RhCl on Si-terminated MnP-type RhSi(011) (cell axes b < a < c) pre-covered with 3.8 Cl/nm², supercell area of 1.58 nm² by rev-vdW-DF2 -> shortest Rh-Si distance (adsorbate Rh, surface Si) 2.21 Å, shortest rhodium-rhodium bond from adsorbate to surface 2.67 Å, shortest Cl-Rh distance (adsorbate Cl, surface Rh) 2.74 Å, d_Rh–Cl of the adsorbed species 2.29 Å